Computed values

We ran MS-PBEl on Br [P21/c, #14] and found that its theoretical Eg (direct) is 1.521 eV. When Cd3N2 (cadmium nitride) [C2/m, #12] is calculated with r2SCAN+D4, the electronic density of states near the Fermi level (within about 0.4 eV) is 0.073 states/eV per atom. When CaNiZnAl2 [I4mm] is calculated with HISS, the volume is 18 Å³/atom. We ran DFT (r2SCAN) on Co3PdC (cobalt palladium carbide) [Pm-3m, #221] and found that its electronic density of states near the Fermi level (within about 0.2 eV) is 0.546 states/eV per atom, its spin polarization around the Fermi energy is -57.35 % and its maximum local spin moment is 1.792 μ_B. When Ge2AsPSe2 [P-1, #2] is calculated with HSE06+D3(BJ), the energy of mixing ΔE_mix (reference states: GeAsSe and GePSe, both in space group C2/m) is 4.433 meV per atom. We ran DFT (PBEsol) on ordered In0.5Al0.5S [C2/c, #15] and found that its conduction-band effective mass is 0.19 mₑ. We ran DFT (PBEsol) on TiZr4 [R-3m] and found that its free-carrier plasma energy averaged over all directions is 5.201 eV, its ωp (basal plane) is 5.404 eV, its Drude plasma energy ħω_p along the c axis is 4.770 eV, its direction-averaged ρλ is 6.725 10⁻¹⁶ Ω m², its ab-plane ρ × λ is 6.173 10⁻¹⁶ Ω m² and its ρ0λ along c is 8.191 10⁻¹⁶ Ω m². We ran HISS on Zr4RuCu intermetallic [Cmmm, #65] and found that its lowest zone-center optical phonon frequency (negative if imaginary) is 114.3 1/cm. When MoPt2Cu [P4/mmm] is calculated with WC, the electronic density of states near the Fermi level (within about 0.2 eV) is 0.533 states/eV per atom and the mean carrier speed at the Fermi energy is 5.292 10⁵ m/s. We ran HISS on Ca3Zn intermetallic [Pm-3m, #221] and found that its theoretical bandgap is 0.0 eV. We ran DFT (PBEsol) on ordered Mg0.5Zn0.5Pd [Fm-3m, #225] (remark: without LO-TO splitting) and found that its highest Γ-point phonon frequency is 291 1/cm. When TiAg [Pmma] (-2.4% biaxial strain in the (010) plane) is calculated with DFT (PBEsol), the magnetic moment per atom is 0.5 μB per atom. We ran MS-B86bl on Ag2SbGaO4 [P-3m1, #164] and found that its theoretical bandgap is 0.1 eV. We ran optB86b-vdW on PtNiGeSi [Pmn21, #31] and found that its volume is 15 Å³/atom. When ordered Ba2PI0.5Br0.5 [P2/m, #10] is calculated with PBEsol+SOC, the theoretical Eg (direct) is 1.060 eV. We ran DFT (PBEsol) on PbGe4SSe4 [R3m, #160] (remark: doubtful: the gap is so narrow that the bands may be inverted) and found that its conduction-band effective mass is 0.12 mₑ. We ran LAK on ordered Ca3Mg0.5Cd1.5In [I4mm, #107] and found that its electronic density of states near the Fermi level (within about 0.4 eV) is 0.531 states/eV per atom. We ran hybrid DFT (HSE06) on alpha-quartz GeO2 [P3121] (+2.25% shear strain between [1-100] and [11-20]) and found that its theoretical Eg (direct) is 5.493 eV. In experiments on unstrained GeO2 (hexagonal, quartz type, P3121), the band gap is 6.6 eV. When InCl2Br [C2/m, #12] is calculated with PET-OMAD-S+D3(BJ) (machine-learned potential), the E_f is -1.2 eV per atom. We ran DFT (PBEsol) on IrAsTe [P213, #198] and found that its bulk modulus B is 158 GPa. When ordered ZnIn0.5Ga1.5O4 [R-3m, #166] is calculated with DFT (LDA) (remark: doubtful), the harmonic average of the effective mass of holes over crystal directions is 2.872 mₑ. When CoAl2 intermetallic [Fm-3m, #225] is calculated with OFR2, the volume is 15 Å³/atom. We ran DFT (PBEsol) on MgYPdAu intermetallic [F-43m, #216] and found that its E_f is -0.8 eV per atom. We ran DFT (r2SCAN) on ZrPdSn [F-43m] and found that its theoretical bandgap is 0.6 eV.